Calculated properties

formula & space group & system & method & remark & result \\
\hline
GaF3(01-12) at its fivefold site & - & reaction Ga* + F* + CH4(g) → Ga(CH3)* + HF(g) at a top Ga atom (originally bonded to 5 F), 2.01 nm² slab cell & HSE06-D3(BJ)//r²SCAN+rVV10 & not checked against measurements; a state may be metastable & reaction energy of the ligand's uptake 1.54 eV \\
CCCHCO on W(110) & - & - & rev-vdW-DF2 & - & net Bader charge on the adsorbate -2.34 e; work function change on adsorption (one adsorbate per 1.14 nm²) 0.03 eV; highest harmonic wavenumber of the adsorbate 3038 cm-1 \\
zinc oxide ZnO & - & interstitial copper, charge state +1 & PBEsol (partly with r²SCAN force constants) + T-matrix & not checked against measurements; the defect's scattering is probably a little low; a weak resonance can come from the cell's size & resonant phonon-scattering frequency 1.6 THz \\
zinc indium gallium oxide ZnInGaO4 & R3m & gold atom occupying a zinc lattice site & DD-RSH-CAM & - & distance from the Au atom to its nearest neighbour, O (charge +2) 1.98 Å; displacement of the Au atom from the lattice site (charge +2) 0.39 Å; distance from the Au atom to its nearest neighbour, O (charge +1) 2.00 Å; displacement of the Au atom from the lattice site (charge +1) 0.43 Å; distance from the Au atom to its nearest neighbour, O (charge 0) 2.08 Å; displacement of the Au atom from the lattice site (charge 0) 0.09 Å \\